Calculated properties

[B3LYP-D4/C-PCM] second intermediate of Si–N bond hydrolysis assisted by H3PO4 in SiF3–N(CH3)2 (SiCN cluster model) in aqueous solution, 3 further explicit waters, etchant at 1 mol/L, associative path; at this point: adduct: Si-N distance (bond to the leaving group) = 1.976 Å
[B3LYP-D4/C-PCM] the intermediate in the aqueous cleavage of the Si-N bond of Si(NH2)2-NH in the ring Si(NH2)2NH(SiH2NH)3 (a cluster model of silicon nitride) by OH⁻, 3 further explicit waters, etchant at 1 mol/L, associative path; at this point: adduct: Si-N distance (bond to the leaving group) = 1.759 Å, Si-O distance (new bond) = 1.910 Å, angle between the new bond and the bond to the leaving group = 84 degrees
[B3LYP-D4/C-PCM] second reaction intermediate (IM2) in the aqueous-phase Si–N scission of the SiBN model cluster SiF3-NHBH2 by H3PO4, 3 further explicit waters, etchant at 1 mol/L, associative path; at this point: adduct: Si-N distance (bond to the leaving group) = 2.042 Å, Si-O distance (new bond) = 1.649 Å, angle between the new bond and the bond to the leaving group = 85 degrees
[r²SCAN] Mo in Im-3m, No. 229, pair of substitutional silicon (replacing molybdenum) and interstitial nitrogen atoms, supercell, N_sites = 108: Si-N distance (in the most stable configuration found) = 1.76 Å
[B3LYP-D4/C-PCM] first transition state in the aqueous cleavage of the Si-N bond of SiF2-NH in the ring SiF2NH(SiH2NH) (a cluster model of silicon nitride) by water (helped by H3PO4), 3 further explicit waters, etchant at 1 mol/L, associative path; at this point: Si-O forms: Si-N distance (bond to the leaving group) = 1.732 Å, magnitude of the imaginary frequency = 72 cm-1, Si-O distance (forming bond) = 2.368 Å, angle between the forming bond and the bond to the leaving group = 170 degrees
[B3LYP-D4/C-PCM] intermediate in NH3-assisted hydrolysis of the Si-N bond of Si(CH3)2(NH2)-NHSiH3, a SiCN cluster model, in aqueous solution, 3 further explicit waters, etchant at 1 mol/L, associative path; at this point: adduct: Si-N distance (bond to the leaving group) = 1.749 Å, Si-O distance (new bond) = 1.774 Å, angle between the new bond and the bond to the leaving group = 95 degrees
[B3LYP-D4/C-PCM] first-formed intermediate of the etch step in which aqueous HF2⁻ breaks the Si-N linkage of the silicon nitride model compound SiF3-NHSiH3, 6 further explicit waters, etchant at 1 mol/L, associative path; at this point: adduct: Si-N distance (bond to the leaving group) = 1.726 Å, Si-O distance (new bond) = 1.731 Å, angle between the new bond and the bond to the leaving group = 124 degrees
[B3LYP-D4/C-PCM] second intermediate in the aqueous cleavage of the Si-N bond of Si(CH3)(NH2)2-NHSiH3 (a cluster model of SiCN) by HO2⁻ (keeping its O-O bond), 3 further explicit waters, etchant at 1 mol/L, associative path; at this point: adduct: Si-N distance (bond to the leaving group) = 2.111 Å, Si-O distance (new bond) = 1.813 Å, angle between the new bond and the bond to the leaving group = 179 degrees